Computed values

HfVSi in Fmmm, No. 69 by PBEsol (remark: doubtful: it relaxed to a cell whose proportions differ from the given one's by over 8%) → D(E) averaged from about 0.4 eV below to about 0.4 eV above EF 0.581 states/eV per atom
PdPt2Sb2 in R-3m, No. 166 by HISS → D(E) averaged from about 0.4 eV below to about 0.4 eV above EF 0.292 states/eV per atom